{"compound": "4H-SiC(0001) fully terminated with F, one per surface Si atom", "system": "etch step (*C)3SiF + F(g) → (*C)2SiF2 + *C• (F• breaking the Si-C back bond, from the Si side), 0.98 nm² cell", "method": "r2SCAN+rVV10", "remark": "on the hexagonally stacked one of this polytype's two terraces", "length of the new Si-F bond in the product [Å]": 1.60}
{"compound": "Si(100)-(2×1), with one F on each dimer atom", "system": "etch step F(g) → F (on its neighbour Si), with the surface's Si-Si parted (the first reaction of F• near the C-Si back bond of (*Si)2CF2; once the site has reacted with 1 F2; C in place of the reacting Si atom), 1.18 nm² cell", "method": "r2SCAN+rVV10", "remark": "the path was followed in a higher electronic state", "length of the new Si-F bond in the product [Å]": 1.64}